crystal  system  functional  result
pre-reactive complex for gas-phase ligand exchange between SiF3CH3 and Al(CH3)3 to form SiF2(CH3)2 and Al(CH3)2F  spin-zero state  ωB97X-D3(BJ)  Si–F distance (bond broken in the reaction) 1.62 Å; Mayer bond index of the Si-F bond that the reaction cleaves 0.98; Al–C distance (bond broken in the reaction) 1.97 Å; Mayer bond index of the Al-C bond that the reaction cleaves 1.02; Si–C distance (bond formed in the reaction) 3.61 Å; MBO(Si–C) for the bond formed during the reaction 0.02
activated complex through which TaF5 and SiCl(CH3)3 exchange ligands in the gas phase to form TaClF4 and SiF(CH3)3  via the spin-singlet route  ωB97X-D3(BJ)  length of the forming Si–F bond 1.98 Å; Mayer bond order of the developing silicon–fluorine bond 0.41